DFT results

Q: What does PBE0-D3(BJ)/SMD//B3LYP-D4 give for the aqueous oxidation of the Si-H bond of SiH3-H by ClO⁻ (3 further explicit waters, etchant at 1 mol/L, multistep oxidation) (remark: this method missed its lab check; only the oxidant's O transfer was searched, and its Cl transfer may be much faster)?
A: The Gibbs free energy of activation ΔG‡ at 25 °C for the greatest climb from the reactants or any previously reached minimum is 75.2 kJ/mol and the per-bond log10 TST rate (rate in s⁻¹) for 1 M etchant at T = 25 °C is -0.4.

Q: What does optB88-vdW//rev-vdW-DF2 give for the reaction of adsorbed HCOOH with adsorbed F to give adsorbed HCOO and adsorbed HF on Ru(0001) pre-covered with 11.8 F atoms per nm² (cell cross-section 1.02 nm^2) (remark: the same calculation in rev-vdW-DF2 missed its lab check on clean surfaces' barriers; an adsorbed state may be short-lived; only an estimate, as no saddle converged)?
A: The reverse Ea relative to isolated adsorbed products is 1.18 eV.

Q: What does r2SCAN+rVV10 give for the band of the antisymmetric Si-H stretch of SiH2 bonded to C and Ge (one mode per cell) at the reacting site after the step SiH3CH3(g) → SiH2CH3* + H* (at neighbouring atoms of two dimers in one row (bare Ge and bare Ge)) on bare Si(001)-2×1 (supercell cross-section 2.4 nm²) (remark: not checked against measurements; the product may have lower forms)?
A: The IIR per cell (E ⊥ surface) is 3.8 km/mol.

Q: What does RPBE on r2SCAN+rVV10 geometries give for a shorted capacitor of polar (Pca21) Hf0.5Zr0.5O2 (001) between O-ended IrO2(100) electrodes (10 cation planes thick, ordered alloy, rutile IrO2 strained to fit the film, abrupt single-domain model, polarization counted from cubic fluorite) (remark: not checked against measurements; the film became distorted at an interface)?
A: The E⊥ in the film (normal to the film plane, negative if opposing P) is -8.3 MV/cm.

Q: What does r2SCAN+rVV10 give for m-phase Hf₀.₅Zr₀.₅O₂ (P21/c) containing strontium at 3.12% and tungsten at 3.12% of all cations (zero stress, one Hf₁₅Zr₁₅SrWO₆₄ special quasirandom structure (SQS))?
A: The density is 7.972 g/cc and the ω_eff of the polar phonons is 339 cm-1.

Task: estimate the ωB97M-V//ωB97X-D3(BJ) result for gaseous Ni(CH3N(CH3)NH)(tmeda)Cl (tmeda: tetramethylethylenediamine) (remark: a ground state's spin is unsure).
Answer: spin multiplicity of the ground state 3

Q: What does r2SCAN meta-GGA give for the polar Pca2₁ phase of Hf₀.₅Zr₀.₅O₂ with 6.25 cat.% Li and compensating vacancies on 4.69% of O sites (zero stress, single Hf₁₅Zr₁₅Li₂O₆₁ SQS, homogeneous polarization switching via Pbcm, O ions crossing the cation planes) (remark: the same calculation in r2SCAN+rVV10 missed its lab check; the polar phase is strongly distorted; real films switch at far lower fields)?
A: The forward intrinsic coercive field (maximum-slope estimate from the switching path) is 21.8 MV/cm and the theoretical intrinsic coercivity from the steepest slope of the polarization-reversal path, backward is 15.8 MV/cm.

Q: What does r2SCAN on r2SCAN+rVV10 geometries give for an N atom (in C4H12NSi; bonded to 2 C and Si) of the adsorbed product of the step Si-H* + SiH2(NEt2)2 → Si-SiH2(NEt2)* + HNEt2 on Si₀.₅Ge₀.₅(100)(2×1) surface with one hydrogen atom bonded to each end of every dimer (at a coverage of 0.82/nm²) (remark: one random arrangement of the alloy; the product may have lower forms)?
A: The Q_Bader of N (ground state) is -1.56 e, the Bader charge on core-ionised N, counting the hole's positive charge is -1.35 e and the increase in the adsorbate's Bader electron population with the core hole (an overestimate of the charge transfer) is 0.64.

Q: What does HISS give for a Si dangling bond (backed by two O and one Si) with B in place of the Si near the interface of SiO2 on Si(111) (1.4 Å into the amorphous SiO2 from interface 1) (remark: one site in one model; shallow levels aren't counted)?
A: The charge state stable for all Fermi levels in the Si band gap is 0.00 e.

Task: estimate the r2SCAN + one-dimensional multiphonon theory with HSE06 coupling result for a Te dopant on an O site in c-indium oxide (N↑ − N↓ equivalent to 1 μB at q = +3 and 0 μB at q = +2, higher-lying local minimum at q = +3) (remark: it has rearranged away from the named sites; one charge is never the lowest (negative U); other routes probably dominate; such values missed their lab check badly, and real capture can be far faster).
Answer: electron-capture cross section of the +3 charge state at room temperature, direct multiphonon process 6.7e-16 cm²

Q: What does r2SCAN meta-GGA give for an Y dopant on a Ta site in tantalum carbide [No. 225] (rich limits from the elemental reference phases or the onset of spontaneous vacancy formation, neglecting secondary compound phases) (remark: not checked against measurements)?
A: The solution energy of Y under Ta-rich conditions, relative to bulk Y is -0.35 eV and the solution energy of Y under C-rich conditions, relative to bulk Y is -0.98 eV.

Q: What does HSE06 ΔSCF on r2SCAN+rVV10 geometries give for a Cl atom (in Cl3Si; bonded to Si; one of 2 alike) of reacted SiCl4 (split into Cl3Si (on C and Si) and Cl (on Si)) on clean 4H-SiC (112̄0) (at a coverage of 0.93/nm²) (remark: not checked against measurements; other products may be lower)?
A: The Cl 2p3/2 binding energy minus that of Cl bonded to Si in gaseous SiCl₄ is -1.07 eV.

Task: estimate the r2SCAN on HSE06 geometries result for a defect pair of an Y dopant on a Hf site and the Cu interstitial in monoclinic hafnium oxide [No. 14] (charge -1, spin 1/2, about C1 symmetry, nucleus: O with 4 Hf at 2.10 to 2.32 Å and 1 Cu at 2.19 Å, 2.19 Å from the atom with the most spin) (remark: this charge is never the stable one).
Answer: ¹⁷O quadrupolar coupling constant CQ 1.36 MHz and Voronoi spin population of the atom 0.076 electrons

Q: What does r2SCAN with half a core hole give for an O atom (neighbours Ga at 1.86 Å (which has 4 O), In at 2.10 Å (4 O), In at 2.14 Å (5 O)) in amorphous InGaZnO4 of low density (5.53 g/cm³) (defect-free, quenched sample 6, 1 eV broadening, energy scale calibrated to ZnO's measured peak) (remark: such values missed their lab check; a learned potential made the glass)?
A: The onset energy of the oxygen K-edge NEXAFS spectrum at the 0.25 Mb level is 531.64 eV, the normalized first moment of the O K-edge XAS spectrum over 528–548 eV is 538.45 eV and the energy position E_max of the only O K-edge XAS maximum is 535.0 eV.

Task: estimate the r2SCAN-D4//ωB97X-D3(BJ) result for the product complex of the gas-phase protolysis MoH(O)2I + H2 → MoH2(O)2 + HI (singlet) (remark: not checked against measurements).
Answer: relative enthalpy ΔH at 298 K (isolated reactants taken as zero) 101.4 kJ/mol

Q: What does optB86b-vdW on r2SCAN geometries give for an Ag dopant on a Si site in iridium monosilicide [No. 62] (rich limits from the elemental reference phases or the onset of spontaneous vacancy formation, neglecting secondary compound phases) (remark: not checked against measurements)?
A: The solution energy of Ag under Ir-rich conditions, relative to bulk Ag is 2.07 eV and the solution energy of Ag under Si-rich conditions, relative to bulk Ag is 3.37 eV.

Q: What does r2SCAN + Landauer transport give for the H-doped Σ5 (001) twist grain boundary of fcc Ir (interstitial solute, 2.71×10¹⁴ atoms/cm²) (remark: this method missed its lab check on pure metals' clean boundaries; may not be converged)?
A: The segregation-induced change in GB specific resistance is 0.025 fΩ m², the RA is 0.628 fΩ m², the R̄ is 56.0 % and the area-normalized Landauer conductance is 0.8912 ×10¹⁵ S/m².

Task: estimate the DD-PBE0 on HSE06 geometries result for a defect pair of a F dopant on a N site and a Zn dopant on a Ga site in wurtzite gallium nitride (charge 0, spin 1/2, about C1 symmetry, nucleus: Zn with 3 N at 1.96 to 1.98 Å and 1 F at 2.20 Å, part of the defect, 3.43 Å from the atom with the most spin) (remark: this charge is never the stable one).
Answer: ⁶⁷Zn quadrupolar coupling constant CQ 53.8 MHz and Voronoi spin population of the atom 0.026 electrons

Task: estimate the HSE06 hybrid DFT result for Sc/P co-substituted Pca2₁ Hf₀.₅Zr₀.₅O₂ (Sc on 6.25% of cation sites, P on 6.25% of cation sites) (mechanically free, single Hf₁₄Zr₁₄Sc₂P₂O₆₄ SQS, monodomain, long axis as 1, polarization as 3, sign of P taken from the fluorite reference) (remark: not checked against measurements; uncertain, as one strain is very soft; linear only in small strains).
Answer: d31 -2.3 pm/V, d32 -3.8 pm/V, d15 29.5 pm/V and d24 18.4 pm/V

Task: estimate the rev-vdW-DF2//r2SCAN+rVV10 result for the reaction Sn* + 4 F* + 4 C2H6(g) → Sn vacancy + Sn(C2H5)4(g) + 4 HF(g) at a top Sn atom (originally bonded to 5 O and 1 F) on fluorinated rutile SnO2(110), with 9.3 F per nm² (1.29 nm² cell) (remark: r2SCAN+rVV10 missed its lab check on which materials etch; sensitive to the slab's thickness).
Answer: total reaction energy per atom removed 7.83 eV

Q: What does DFT (PBEsol) give for H diffusion along the coincidence interface of Ru(0001) with Ti(0001) (surface cell ratio 16:13, misorientation 13.9°, Ti strain ε1 = 2.2%, ε2 = 2.2%) (remark: the same calculation in r2SCAN missed its lab check; an idealized interface; metastable, as the host can rebuild around the defect)?
A: The energy difference between substitutional H and the most stable state of H there is 2.38 eV.

Task: estimate the rev-vdW-DF2 result for outward hopping of atomic B at the Rh(110) facet (1.6 B atoms/nm², from the lowest-energy site at a depth of 2.15–4.3 Å to the lowest-energy site within 2.15 Å below the surface) (remark: not checked against measurements).
Answer: overall activation energy (no ZPE) 1.82 eV, barrier zero-point correction ΔZPE -0.04 eV and pre-exp. factor (300 °C) 1e+13 s⁻¹

Q: What does PBE0-D3(BJ)//ωB97X-D3(BJ) give for the gas-phase dissociative electron attachment e⁻ + Sc(allyl)3 → Sc(allyl)2⁻ + allyl (remark: not checked against measurements; a ground state's spin is unsure)?
A: The minimum energy thermochemically required for the reaction at 0 K is 2.44 eV.

Q: What does r2SCAN with HSE06 band edges + a hydrogenic model with r2SCAN's band mass give for a Te dopant on a P site in InAlP₂ [No. 115] (at the chemical-potential limit giving the lowest formation energy, Δμ(Te) = -0.38 eV, Δμ(P) = -0.18 eV (elemental references)) (remark: not converged with the cell's size; not checked against measurements)?
A: The formation energy in the 0 charge state with the Fermi level at the valence band maximum is 1.83 eV.

Q: What does a collision-limit estimate on ωB97M(2)//PBE0-D3(BJ) give for the gas-phase reaction Ti(OMe)3(SMe) → Ti(OMe)3 + SMe (remark: not checked against measurements)?
A: The upper bound on log10(k∞/s⁻¹) at 200 °C is -12.3, the upper bound on log10(k∞/s⁻¹) at 300 °C is -6.8 and the upper bound on log10(k∞/s⁻¹) at 400 °C is -2.9.

Task: estimate the r2SCAN meta-GGA result for an O atom (bonded to 4 In; 3.15 Å from the defect) at interstitial H (charge -1; as a hydroxyl; nearest metals Zn at 2.3 Å, In at 2.6 Å, In at 2.6 Å, Zn at 2.9 Å and In at 3.0 Å) in amorphous 4:1:1 indium-gallium-zinc oxide (remark: such values missed their lab check; a learned potential made the glass; it may ionize in a larger cell; metals trap two of the electrons, and in HSE06 such forms are almost never as stable as charge +1).
Answer: ¹⁷O quadrupole coupling constant (C_Q) -2.39 MHz and quadrupolar asymmetry 0.83

Task: estimate the r2SCAN+rVV10//rev-vdW-DF2 result for the reaction Ti(N(CH3)2)2Cl2* → Ti(N(CH3)2)Cl2* + N(CH3)2* on Al-terminated Al3Ti(110) precovered with 2.9 N(CH3)2 per nm² (cell cross-section 1.4 nm^2) (remark: the same calculation in rev-vdW-DF2 missed its lab check on clean surfaces' barriers; the layer rearranges into a higher form than its reference, and a lower one may exist; may include the slab's own magnetism).
Answer: energy barrier for the surface reaction from the adsorbed initial state 1.03 eV

Q: What does LAK on r2SCAN geometries give for ZnO (P63mc) with Ge on 2.08% of the Zn sites (8.8×10²⁰ cm⁻³) (periodic array of neutral dopants, at the undoped r2SCAN lattice, site symmetry 3m, no spin-orbit coupling) (remark: the same calculation in HSE06 missed its lab check)?
A: The calculated Δ(EC − EV) of the pristine host with the same density n of jellium-compensated electrons is -0.015 eV, the increase in the absorption threshold energy on adding the same number of electrons to the undoped host in jellium is 1.605 eV, the optical mass of the pristine host at the same free-electron density with compensating jellium is 0.519 m_e and the unscreened ωp of the jellium-compensated pristine host at equal electron concentration is 2.16 eV.

Q: What does HSE06 hybrid DFT give for a Ce dopant on a Li site in LiNbO3-type lithium tantalate (remark: a further charge may be stable; not checked against measurements)?
A: The highest stable charge q is 3 e and the lower limit of the stable charge states is 0.00 e.

Task: estimate the PBE0-D3(BJ)/SMD//B3LYP-D4 result for the aqueous cleavage of the Si-Ge bond of SiH2(GeH3)-GeH3 (a cluster model of SiGe) by HF (1 further explicit water, etchant at 1 mol/L, associative path) (remark: this method missed its lab check; a structure keeps a stray imaginary mode).
Answer: ΔGPC relative to isolated reactants (T = 25 °C) -25.3 kJ/mol

Task: estimate the r2SCAN meta-GGA result for Fe substituting for Zr at the cation-centred (111) coherent twin boundary in zirconium nitride [No. 225] (remark: not checked against measurements; the reference site may not be converged).
Answer: E_seg at the site nearest the fault plane, negative for binding 0.509 eV, minimum segregation energy among sites near the fault, negative if attractive 0.077 eV and change in fault energy per 1% of sites, estimated for a dilute random solid solution 9.2 mJ/m²

Q: What does rev-vdW-DF2 give for CH₃ adsorbed on an Al₃Sc(111) surface terminated by aluminum and scandium and already carrying 3.0 cyclopentadienyl ligands per square nanometer (cell cross-section 2.03 nm^2) (remark: this method missed its lab check on clean surfaces; the surface itself rearranges; may include a further rebuilding of the surface)?
A: The E_ads (negative if bound) is -2.01 eV.